compound, system, method, remark, result
hydrolysis of the Si–N bond in the silicon nitride cluster model Si(NHSiH3)2(NH2)-NHSiH3 by water in aqueous solution, "in neat water with 3 additional explicit waters, associative route", r²SCAN-D4/SMD//B3LYP-D4, "this method missed its lab check; in ωB97M-V/SMD it lies below a neighboring minimum, so is no barrier from that side", free energy at 25 °C of the third activated complex (cleavage of the Si-N bond) with the separated reactants taken as zero 18.0 kJ/mol
the aqueous cleavage of the Si-O bond of SiF2-O in the ring SiF2O(SiH2O)4 (a cluster model of SiO2) by HF2⁻, "3 further explicit waters, etchant at 1 mol/L, associative path", PBE0-D3(BJ)/SMD//B3LYP-D4, "this method missed its lab check; in ωB97M-V/SMD it lies below a neighboring minimum, so is no barrier from that side", ΔG(separated reactants → H-transfer TS3) at 25 °C -0.8 kJ/mol
hydrolysis of the Si–N bond in the silicon nitride cluster model Si(NH2)(OH)2-NHSiH3 by water in aqueous solution, "in neat water with 3 additional explicit waters, associative route", ωB97M-V/C-PCM//B3LYP-D4, "this method missed its lab check; in ωB97M-V/SMD it lies below a neighboring minimum, so is no barrier from that side", "ΔG(separated reactants → H-transfer TS3) at 25 °C 36.1 kJ/mol; fourth transition-state free energy with respect to infinitely separated reactants (silicon–nitrogen bond cleavage, 25 °C) 24.0 kJ/mol"
the aqueous cleavage of the Si-N bond of Si(NHSiH3)3-NH2 (a cluster model of silicon nitride) by water (helped by NH3), "3 further explicit waters, etchant at 1 mol/L, associative path", ωB97M-V/C-PCM//B3LYP-D4, "this method missed its lab check; in ωB97M-V/SMD it lies below a neighboring minimum, so is no barrier from that side", free energy at 25 °C of the third activated complex (cleavage of the Si-N bond) with the separated reactants taken as zero 10.3 kJ/mol
the aqueous cleavage of the Si-N bond of SiH(OH)2-NHSiH3 (a cluster model of silicon nitride) by HF2⁻, "3 further explicit waters, etchant at 1 mol/L, associative path", ωB97M-V/SMD//B3LYP-D4, "this method missed its lab check; in ωB97M-V/SMD it lies below a neighboring minimum, so is no barrier from that side", free energy at 25 °C of the third activated complex (cleavage of the Si-N bond) with the separated reactants taken as zero -17.4 kJ/mol
Si–N bond-breaking reaction between OH⁻ and a cluster mimicking silicon nitride (Si(NHSiH3)2(OH)-NHSiH3) under aqueous conditions, "with 3 extra explicit water molecules and 1 M etchant, via an associative route", PBE0-D3(BJ)/SMD//B3LYP-D4, "this method missed its lab check; in ωB97M-V/SMD it lies below a neighboring minimum, so is no barrier from that side", free energy at 25 °C of the third activated complex (cleavage of the Si-N bond) with the separated reactants taken as zero 50.0 kJ/mol
the aqueous cleavage of the Si-N bond of Si(CH3)(NH2)2-NHSiH3 (a cluster model of SiCN) by water, "3 further explicit waters, in pure water, associative path", ωB97M-V/C-PCM//B3LYP-D4, "this method missed its lab check; in ωB97M-V/SMD it lies below a neighboring minimum, so is no barrier from that side", ΔG(separated reactants → H-transfer TS3) at 25 °C 39.1 kJ/mol
aqueous Si-O scission with HF as the etching species (SiF3-OSiH3 cluster for SiO2), "with 3 extra explicit water molecules and 1 M etchant, via an associative route", LC-ωPBE-D3(BJ)/SMD//B3LYP-D4, "this method missed its lab check; in ωB97M-V/SMD it lies below a neighboring minimum, so is no barrier from that side", ΔG(separated reactants → H-transfer TS3) at 25 °C 7.5 kJ/mol
aqueous cleavage of the B-N bond of B(OH)2-NHBH2 (a cluster model of boron nitride) by HF, "with 3 extra explicit water molecules and 1 M etchant, via an associative route", PBE0-D3(BJ)/SMD//B3LYP-D4, "this method missed its lab check; in ωB97M-V/SMD it lies below a neighboring minimum, so is no barrier from that side", free energy at 25 °C of the third activated complex (cleavage of the B-N bond) with the separated reactants taken as zero 46.0 kJ/mol
the aqueous cleavage of the Si-O bond of SiF3-OSi(OH)3 (a cluster model of SiO2) by H3PO4 with H3O⁺, "3 further explicit waters, etchant at 1 mol/L, its parts already together, associative path", r²SCAN-D4/SMD//B3LYP-D4, "this method missed its lab check; in ωB97M-V/SMD it lies below a neighboring minimum, so is no barrier from that side; a structure keeps a stray imaginary mode; the vibrations don't confirm a saddle", ΔG(separated reactants → H-transfer TS3) at 25 °C 27.4 kJ/mol
aqueous Y-O scission with H3PO4 as the etching species (Y(OH)F(H2O)-OY(OH)2(H2O) cluster for Y2O3), "3 additional explicit water molecules, 1 M etchant, pathway in which the metal first binds the incoming group", r²SCAN-D4/SMD//B3LYP-D4, "this method missed its lab check; in ωB97M-V/SMD it lies below a neighboring minimum, so is no barrier from that side; includes the metal's uptake of water; the metal may hold too few waters; forms with a further bridge, which can be much lower, were left out", ΔG(separated reactants → H-transfer TS3) at 25 °C -154.9 kJ/mol
Si-H cleavage by OH⁻(aq) in Si(OH)2F-H, "with 3 extra explicit water molecules and 1 M etchant, via an associative route", ωB97M-V/C-PCM//B3LYP-D4, "this method missed its lab check; in ωB97M-V/SMD it lies below a neighboring minimum, so is no barrier from that side", ΔG(separated reactants → H-transfer TS3) at 25 °C -7.8 kJ/mol
oxidation of the Ge–Si bond in the SiGe cluster model GeH(OH)2-SiH3 by H2O2 in aqueous solution, "stepwise oxidation mechanism, 3 additional explicit waters, etchant concentration 1 mol/L", ωB97M-V/C-PCM//B3LYP-D4, "this method missed its lab check; no saddle was found, so a constrained structure stands in for it", Gibbs energy ΔG of transition state 3 (silicon–oxygen bond formation) at 25 °C with respect to the reactants at infinite separation 32.9 kJ/mol
the aqueous cleavage of the Si-O bond of SiF3-OSi(OSiH3)3 (a cluster model of SiO2) by HF, "3 further explicit waters, etchant at 1 mol/L, associative path", LC-ωPBE-D3(BJ)/SMD//B3LYP-D4, "this method missed its lab check; in ωB97M-V/SMD it lies below a neighboring minimum, so is no barrier from that side", ΔG(separated reactants → H-transfer TS3) at 25 °C -1.0 kJ/mol
Si-N bond-breaking reaction in wet etching of silicon nitride by aqueous F⁻ (cluster model Si(OH)3-N(SiH3)2), "with 3 extra explicit water molecules and 1 M etchant, via an associative route", r²SCAN-D4/SMD//B3LYP-D4, "this method missed its lab check; in ωB97M-V/SMD it lies below a neighboring minimum, so is no barrier from that side", "relative Gibbs energy of TS3 (Si-N scission and H transfer, 25 °C, separated reactants = 0) 65.2 kJ/mol"
hydrolytic Si–N scission by the acid H3O⁺(aq) in a Si(NH2)F2-NH2 cluster representing silicon nitride, "with 3 extra explicit water molecules and 1 M etchant, via an associative route", DLPNO-CCSD(T)/CBS//B3LYP-D4 plus ωB97M-V/SMD solvation, "this method missed its lab check; in ωB97M-V/SMD it lies below a neighboring minimum, so is no barrier from that side", ΔG(separated reactants → H-transfer TS3) at 25 °C -25.5 kJ/mol
aqueous cleavage of the Si-N bond of Si(NH2)3-NHSiH3 (a cluster model of silicon nitride) by water (helped by NH4⁺), "with 3 extra explicit water molecules and 1 M etchant, via an associative route", PBE0-D3(BJ)/SMD//B3LYP-D4, "this method missed its lab check; in ωB97M-V/SMD it lies below a neighboring minimum, so is no barrier from that side", ΔG(separated reactants → H-transfer TS3) at 25 °C -27.8 kJ/mol
the aqueous cleavage of the Si-N bond of Si(NH2)2F-NH2 (a cluster model of silicon nitride) by OH⁻, "3 further explicit waters, etchant at 1 mol/L, associative path", r²SCAN-D4/SMD//B3LYP-D4, "this method missed its lab check; in ωB97M-V/SMD it lies below a neighboring minimum, so is no barrier from that side", "ΔG(separated reactants → H-transfer TS3) at 25 °C -16.6 kJ/mol; fourth transition-state free energy with respect to infinitely separated reactants (silicon–nitrogen bond cleavage, 25 °C) -12.6 kJ/mol"
Si-H bond breaking by aqueous OH⁻ etchant on silicon (SiH(SiH3)2-H cluster model), "with 2 extra explicit water molecules and 1 M etchant, via an associative route", PBE0-D3(BJ)/SMD//B3LYP-D4, "this method missed its lab check; in ωB97M-V/SMD it lies below a neighboring minimum, so is no barrier from that side", ΔG(separated reactants → H-transfer TS3) at 25 °C 41.2 kJ/mol
H3O⁺-assisted cleavage of the Ge–O bond by HF in water for the GeCl2(OH)-OGeH3 cluster model of GeO2, "associative mechanism, 3 additional explicit waters, preformed etchant complex at 1 mol/L", ωB97M-V/SMD//B3LYP-D4, "this method missed its lab check; no saddle was found, so a constrained structure stands in for it", free energy at 25 °C of the third activated complex (cleavage of the Ge-O bond) with the separated reactants taken as zero 26.6 kJ/mol
aqueous cleavage of the Si-O bond of Si(OPO(OH)2)(OSiH3)2-OSiH3 (a cluster model of SiO2) by water, "in neat water with 3 additional explicit waters, associative route", ωB97M-V/C-PCM//B3LYP-D4, "this method missed its lab check; in ωB97M-V/SMD it lies below a neighboring minimum, so is no barrier from that side", ΔG(separated reactants → H-transfer TS3) at 25 °C 43.0 kJ/mol
Si-Si bond cleavage in SiH2(OH)-SiH2OH (a cluster model of silicon) by F⁻ in aqueous solution, "with 3 extra explicit water molecules and 1 M etchant, via an associative route", DLPNO-CCSD(T)/CBS//B3LYP-D4 plus ωB97M-V/SMD solvation, "this method missed its lab check; in ωB97M-V/SMD it lies below a neighboring minimum, so is no barrier from that side", ΔG(separated reactants → H-transfer TS3) at 25 °C 56.1 kJ/mol
aqueous Ga-As scission with H3PO4 as the etching species (Ga(OH)2(H2O)-AsH2 cluster for GaAs), "3 additional explicit water molecules, 1 M etchant, pathway in which the metal first binds the incoming group", ωB97M-V/C-PCM//B3LYP-D4, "this method missed its lab check; in ωB97M-V/SMD it lies below a neighboring minimum, so is no barrier from that side; includes the metal's uptake of water; the metal may hold too few waters", free energy at 25 °C of the third activated complex (cleavage of the Ga-As bond) with the separated reactants taken as zero -8.5 kJ/mol
aqueous cleavage of the Ti-N bond of Ti(OH)3-NHTi(OH)3 (a cluster model of the oxidised surface of a nitride of Ti) by two HF, "reactants plus 3 explicit H2O, preformed etchant complex conc. 1 M, incoming group attaches to the metal first", LC-ωPBE-D3(BJ)/SMD//B3LYP-D4, "this method missed its lab check; no saddle was found, so a constrained structure stands in for it; includes the metal's uptake of water; the metal may hold too few waters; forms with a further bridge, which can be much lower, were left out", free energy at 25 °C of the third activated complex (cleavage of the Ti-N bond) with the separated reactants taken as zero -49.7 kJ/mol